{"formula": "alpha-aluminum oxide", "sg": "R3̄c", "case": "copper at the aluminum position (CuAl), charge -1, spin 1/2, about C1 symmetry, nucleus: Al with 6 O at 1.84 to 1.98 Å, 3.54 Å from the atom with the most spin", "xc": "PBEsol on HSE06 geometries", "remark": "the isotropic part lacks core polarization", "isotropic component of the aluminum-27 hyperfine interaction [MHz]": 3.82, "b(²⁷Al) = (A_∥ − A_iso)/2 [MHz]": 0.93}
{"formula": "wurtzite aluminum nitride", "sg": "P6₃mc", "case": "oxygen–vacancy defect pair (ON–VN), charge +1, spin 1/2, about Cs symmetry, nucleus: Al with 3 N at 1.87 to 1.90 Å, 3.1 Å from the atom with the most spin, mean of 2 alike", "xc": "DD-PBE0 on HSE06 geometries", "remark": "the isotropic part lacks core polarization", "isotropic component of the aluminum-27 hyperfine interaction [MHz]": 147, "b(²⁷Al) = (A_∥ − A_iso)/2 [MHz]": 12.6}